DFT results

A Ge vacancy defect in double perovskite MgLa2GeO6 was studied in r2SCAN with HSE06 band edges (remark: further charges may be stable), where its PL FWHM (300 K, electron capture, initial charge -3) equals 0.62 eV. A Zn antisite on the As site in K4ZnAs2 (potassium zinc arsenide) (R-3m, #166) was studied in r2SCAN+rVV10 with HSE06 band edges, where its PL FWHM (300 K, electron capture, initial charge +1) equals 0.31 eV. Hf on Ta's site in B-Ta2O5 (C2/c) was studied in r2SCAN with HSE06 band edges, where its PL FWHM (300 K, electron capture, initial charge 0) equals 0.67 eV. Within r2SCAN with HSE06 band edges, Li on the Mg site in olivine magnesium orthogermanate (4a site at (0, 0, 0)) (remark: further charges may be stable) is found to have a PL FWHM (300 K, electron capture, initial charge 0) of 0.72 eV. Within r2SCAN with HSE06 band edges, Li on the Mg site in BiMgVO5 (bismuth magnesium vanadium oxide) (P21/c, #14) is found to have a PL FWHM (300 K, electron capture, initial charge 0) of 0.71 eV. Cr on the Zr site in zirconium(IV) oxide (Pca21, #29) was studied in DFT-HSE06, where its PL FWHM (300 K, electron capture, initial charge 0) equals 0.80 eV. A Ta antisite on the Ca site in Ca4Ta2O9 (calcium tantalum oxide) (P21/c, #14) (2d site at (0.5, 0, 0.5)) was studied in r2SCAN with HSE06 band edges (remark: further charges may be stable), where its luminescence band width at 300 K for capture of a hole by the defect with charge +2 equals 0.61 eV. An O vacancy defect in ordered Hf0.75Ti0.25O2 (I-42m, #121) (Wyck. 8i, x/a = 0.21, y/b = 0.21, z/c = 0.16) was studied in r2SCAN with HSE06 band edges, where its luminescence band width at 300 K for capture of a hole by the defect with charge 0 equals 0.61 eV. A Ge vacancy defect in CdCu2GeTe2Se2 (C2, #5) was studied in r2SCAN+rVV10 with HSE06 band edges (remark: further charges may be stable), where its luminescence band width at 300 K for capture of a hole by the defect with charge +1 equals 0.21 eV. Within r2SCAN with HSE06 band edges, Fe on the Sc site in SrCuScS3 (strontium copper scandium sulfide) (Cmcm, #63) (remark: further charges may be stable) is found to have a PL FWHM (300 K, electron capture, initial charge 0) of 0.32 eV. C on the N site in Ca2ZnN2 (calcium zinc nitride) (I4/mmm, #139) was studied in r2SCAN with HSE06 band edges, where its luminescence band width at 300 K for capture of a hole by the defect with charge -1 equals 0.36 eV. Within r2SCAN with HSE06 band edges, Ge on the B site in silver(I) orthoborate (R-3c, #167) is found to have a PL FWHM (300 K, electron capture, initial charge +1) of 0.38 eV.